## Fe3CoIr2Si2 (P-4m2)
DFT-r2SCAN results
formation energy: -0.40 eV/atom

## titanium(IV) oxide (C2/m)
the Bethe-Salpeter equation (on r2SCAN's bands) results
binding energy of the lowest singlet exciton by the Bethe-Salpeter equation: 0.841 eV
height of the first bright exciton above the lowest singlet: 0.000 meV
separation of the lowest singlet from the first that isn't dark: 0.000 meV
total oscillator strength of the first bright exciton: 0.32 per nm³
best-polarised oscillator strength of the first bright exciton: 1.0 per nm³
height of the lowest singlet exciton above the lowest triplet: 39.3 meV
observed: TiO2 (rutile, P42/mnm): exciton binding energy 4 meV

## NbSiS2Br6 (P-1)
r2SCAN+D4 results
net magnetic moment: 0.00 μB/atom

## ZnMn3O4 (P-43m)
r2SCAN+U results
formation energy: -1.89 eV/atom